With r2SCAN+rVV10, we obtain for polar orthorhombic (Pca21) HfO2 with Al on 6.25% of the cation sites and Ta on 6.25% of the cation sites (stress-free, one quasi-random Hf28Al2Ta2O64 cell, uniform polarization reversal through the tetragonal structure) (remark: the tetragonal structure is distorted) a mean displacement of the anion sublattice relative to the cation sublattice of 0.516 Å and an effective charge of an anion over its travel of -1.95 e. With ωB97X-D3(BJ), we obtain for the gas-phase addition of H2O to WO2Cl2 to form WO(OH)2Cl2 a 298 K reaction entropy at 1 bar of -145.6 J/(mol K) and a vibrational zero-point term in Δ_rH of 7.0 kJ mol⁻¹. With B2GP-PLYP-D3(BJ)//ωB97X-D3(BJ), we obtain for the gas-phase dissociative ionization e⁻ + Mo(CO)2(N2) → Mo(CO)2 + N2⁺ + 2 e⁻ (remark: not checked against measurements; a ground state's spin is unsure) an E_th (thermochemical, 0 K) of 17.03 eV. Calculations on interstitial C in a stack of a-Al2O3 between Mo(110) electrodes, O-enriched by 6.2 per nm² (defect density = 8.9×10¹³ cm⁻², located in the electrode's outer plane at interface 1) with DFT-PBEsol (remark: one site in one model) yield a Bader charge of the C atom of -1.37 e.